First-principles data

r²SCAN run on Cu₆MgO₈ (111) (Fm-3m) finished: surface energy σ = 0.79 J/m2
r²SCAN run on InSnI₃ (Pnma) finished: computed Eg = 2.07 eV
r²SCAN+rVV10 run on ThCo₂ (P6/mmm) finished: max. atomic moment = 1.66 μ_B, magnetisation μ0M = 0.00 T, modulus of the electron spin polarization P(EF) = 0.00 %, energy change from FM to the most stable non-FM ordering = -31 meV per magnetic atom
r²SCAN+rVV10 run on ScNbGe₂ (Pmn2₁) finished: computed Eg = 0.00 eV
r²SCAN+rVV10 run on KBe₆IBr₁₂ (4-3-11) (R-3) finished: adsorption energy of CO calculated with this run's functional = -0.86 eV, bond length of adsorbed CO = 1.123 Å
r²SCANh run on Ca₁₅Zn₄BeO₂₀ (P1) finished: E_form = -2.80 eV/atom
RPBE run on ScPt₆Zn (112) (P4/mmm) finished: H adsorption energy (RPBE) = -0.57 eV, *OH adsorption energy ΔE from RPBE = -0.33 eV, relative adsorption energy Ead(H) − Ead(OH) at the RPBE level = -0.24 eV
r²SCAN run on Sc2B2Bi (P-6m2) finished: G-modulus = 74 GPa, modulus of elasticity = 182 GPa